Simulation summary

| Compound | Space group | Theory | Width of hyperbolic range [eV] | Mean interband ε2 from 800 to 2500 nm |
|---|---|---|---|---|
| orthorhombic HfZrPtCu | Amm2, #38 | DFT-r2SCAN | 0.00 | 42 |
| orthorhombic CaMgRhIn3 | Pmma, #51 | DFT-r2SCAN | 0.00 | 25 |
| tetragonal Pd5AlP | P4/mmm, #123 | DFT-r2SCAN | 0.00 | 38 |
| tetragonal ScRuZn | I4mm, #107 | DFT-r2SCAN | 0.32 | 13 |
| rhombohedral PdPt2Sn4 | R-3m, #166 | DFT-r2SCAN | 0.00 | 32 |
| orthorhombic PdGa3 | Pnma, #62 | DFT-r2SCAN | 0.00 | 44 |
| Sr3Pd4Sn4 | Immm | DFT-r2SCAN | 0.00 | 30 |
| orthorhombic Y2Te5 | Cmcm, #63 | r2SCAN+rVV10 | 1.74 | 10 |
| monoclinic MgZr2Se4 | P2/m, #10 | DFT-r2SCAN | 0.93 | 4.0 |
| monoclinic PdPtZn4 | C2/m, #12 | DFT-r2SCAN | 0.00 | 19 |
| tetragonal YAu2ZnAl | I-4m2, #119 | DFT-r2SCAN | 0.00 | 27 |
| monoclinic AgPtTe4 | P2/m, #10 | r2SCAN+rVV10 | 0.00 | 46 |